Task: estimate the r2SCAN result for triclinic PtCs2Te2S (space group P-1).
Answer: modulus of elasticity in shear 8 GPa and Young's modulus E 20 GPa

Task: estimate the r²SCAN+rVV10 result for the (10-1) surface of TlIn2F7 (space group C2/m).
Answer: surface energy 0.5 J m⁻²

Q: What does r2SCAN give for rhombohedral GaBiO3 (space group R3c)?
A: The ρ_calc is 8.95 g cm⁻³ and the cohesive energy per atom is 4.38 eV per atom.

Task: estimate the DD-r²SCANH with spin-orbit coupling result for monoclinic Al2Cu2SeS3 (space group C2).
Answer: calculated bandgap energy 3.2 eV

Q: What does r2SCAN give for hexagonal Ir3Ru3V2 (space group P-6m2)?
A: The signed spin polarisation of the current (majority +, minority −) is 0.00 %, the min. plasma freq. over all directions is 3.66 eV, the plasma frequency maximized over polarization directions is 4.50 eV, the ρλ product is 10.6 10⁻¹⁶ Ω m², the ρλ along the best axis is 8.4 10⁻¹⁶ Ω m² and the ρλ along the worst axis is 12.3 10⁻¹⁶ Ω m².

Q: What does r2SCAN give for Cu2Mg5Zn10Te16 (space group I-42m)?
A: The magnetization M is 0.0 μ_B/atom.

Task: estimate the PBEsol result for rhombohedral Cu5As2 (space group R-3m).
Answer: E_form 0.1 eV per atom

Task: estimate the r2SCAN result for trigonal Pt3W (space group P-3m1).
Answer: ρ_calc 20.70 g cm⁻³, energy relative to competing phases 170 meV/atom, cohesive energy per atom 6.37 eV per atom and N(EF) 0.96 per eV per atom

Task: estimate the r2SCAN result for tetragonal Sc2Cu2Sr3O5Te2 (space group I4/mmm).
Answer: magnetization M 0.0 μ_B/atom

Q: What does r²SCAN+rVV10 give for triclinic Au2Na8Te5Br2Cl28 (space group P-1)?
A: The mean atomic volume is 27 Å^3/atom.

Q: What does r²SCAN+rVV10 give for TiZnAl5As7 (space group P1)?
A: The ρ_calc is 4.01 g cm⁻³, the energy relative to competing phases is 99 meV/atom and the cohesive energy per atom is 3.86 eV per atom.

Q: What does r²SCAN+rVV10 give for trigonal zinc titanium nitride (space group P3m1)?
A: The modulus of elasticity in shear is 53 GPa and the Young's modulus E is 147 GPa.

Task: estimate the r2SCAN result for Sr15PtTi16O48 (space group I4mm).
Answer: E_form -3.4 eV per atom

Task: estimate the r2SCAN result for Na5Cu5O6F2 (space group P21/m).
Answer: ρ_calc 4.49 g cm⁻³, energy relative to competing phases 35 meV/atom, cohesive energy per atom 3.86 eV per atom and N(EF) 0.11 per eV per atom

Task: estimate the r2SCAN result for the (102) face of monoclinic Sn6Ni6Li5Na (space group P21/m) (spin polarization neglected).
Answer: surface energy 0.7 J m⁻²

Task: estimate the r²SCAN+rVV10 result for rhombohedral Sb7Te (space group R-3m).
Answer: mean atomic volume 30 Å^3/atom